Computed values

Compound; Symmetry; System; Theory; Calculated width of the largest electronic gap close to EF [eV]; Calculated occupied-unoccupied gap [eV]
ZrSe2I2; -; nanosheet; DFT-HSE06; 2.184; 2.184
GaSeS; P1; -; DFT-HSE06; 1.842; 1.842